SrSbS2F [P21/m] was studied in r2SCAN+rVV10 with independent particles and HSE06's gap, where absorption reaches 1 per μm, where its photon energy at which the absorption coefficient reaches 1 μm⁻¹ equals 0.78 eV.
Within r2SCAN with independent particles and rev-vdW-DF2's gap, where absorption reaches 1 per μm, monoclinic InSe (remark: by direct transitions alone, 0.40 eV above the indirect gap) is found to have a photon energy at which the absorption coefficient reaches 1 μm⁻¹ of 1.02 eV.
KAuS [No. 63] was studied in r2SCAN+rVV10 with independent particles and HSE06's gap, where absorption reaches 1 per μm (remark: by direct transitions alone, 0.48 eV above the indirect gap), where its photon energy at which the absorption coefficient reaches 1 μm⁻¹ equals 3.46 eV.
Within r2SCAN+rVV10 with independent particles and HSE06's gap, where absorption reaches 1 per μm, KAlO₂ [No. 92] (gap: HSE06, wavelength: 589, thickness: 500) (remark: 1.07 eV above the gap) is found to have a photon energy at which the absorption coefficient reaches 1 μm⁻¹ of 6.71 eV.
Within r2SCAN+rVV10 with independent particles and r2SCAN+rVV10's gap, where absorption reaches 1 per μm, Rb₂NiCl₆ [No. 139] (remark: by direct transitions alone, 0.08 eV above the indirect gap) is found to have a photon energy at which the absorption coefficient reaches 1 μm⁻¹ of 0.40 eV.
Within r2SCAN with independent particles and r2SCAN's gap, where absorption reaches 1 per μm, Na₄AsH [No. 88] (remark: by direct transitions alone, 0.16 eV above the indirect gap) is found to have a photon energy at which the absorption coefficient reaches 1 μm⁻¹ of 1.57 eV.
Within r2SCAN+rVV10 with independent particles and HSE06's gap, where absorption reaches 1 per μm, InSn₂Br₅ [No. 140] (remark: by direct transitions alone, 0.27 eV above the indirect gap) is found to have a photon energy at which the absorption coefficient reaches 1 μm⁻¹ of 3.08 eV.
SrGaSbO [No. 186] was studied in r2SCAN with independent particles and r2SCAN's gap, where absorption reaches 1 per μm (remark: by direct transitions alone, 0.34 eV above the indirect gap), where its photon energy at which the absorption coefficient reaches 1 μm⁻¹ equals 1.74 eV.
Within r2SCAN+rVV10 with independent particles and r2SCAN+rVV10's gap, where absorption reaches 1 per μm, chalcopyrite LiInTe₂ is found to have a photon energy at which the absorption coefficient reaches 1 μm⁻¹ of 2.02 eV.
Within r2SCAN+rVV10 with independent particles and HSE06's gap, where absorption reaches 1 per μm, Rb₃SeS₂ [No. 189] (remark: by direct transitions alone, 1.44 eV above the indirect gap) is found to have a photon energy at which the absorption coefficient reaches 1 μm⁻¹ of 3.56 eV.
Within r2SCAN with independent particles and HSE06's gap, where absorption reaches 1 per μm, tetragonal CsAuCl₃ perovskite [No. 139] (gap: HSE06, wavelength: 589, thickness: 30) (remark: by direct transitions alone, 0.03 eV above the indirect gap) is found to have a photon energy at which the absorption coefficient reaches 1 μm⁻¹ of 1.30 eV.
monoclinic NiP₂ was studied in r2SCAN with independent particles and r2SCAN's gap, where absorption reaches 1 per μm (remark: by direct transitions alone, 0.05 eV above the indirect gap), where its photon energy at which the absorption coefficient reaches 1 μm⁻¹ equals 0.54 eV.
Within an independent-particle absorption spectrum (r2SCAN, shifted to HSE06's gap), zircon-type LuVO₄ [No. 141] is found to have a photon energy at which the absorption coefficient reaches 1 μm⁻¹ of 4.75 eV, an independent-particle electronic dielectric constant of 4.31, an IPA birefringence Δn(0) in the static limit of 0.161, a static refractive index in the independent-particle approximation of 2.08, a birefringence Δn at 589 nm for a photon energy below the direct gap of 0.175 and a refractive index n at 589 nm (below the direct band gap) of 2.13.
Within an independent-particle absorption spectrum (r2SCAN, shifted to HSE06's gap), Hg4ScF5 [Cmmm] (remark: by direct transitions alone, 1.36 eV above the indirect gap) is found to have a photon energy at which the absorption coefficient reaches 1 μm⁻¹ of 2.21 eV.
SnF₃ [No. 225] was studied in r2SCAN+rVV10 with independent particles and HSE06's gap, where absorption reaches 1 per μm (remark: by direct transitions alone, 0.56 eV above the indirect gap), where its photon energy at which the absorption coefficient reaches 1 μm⁻¹ equals 4.62 eV.
Within r2SCAN+rVV10 with independent particles and G0W0's gap, where absorption reaches 1 per μm, NaReP₂ [No. 194] (remark: by direct transitions alone, 0.05 eV above the indirect gap) is found to have a photon energy at which the absorption coefficient reaches 1 μm⁻¹ of 1.43 eV.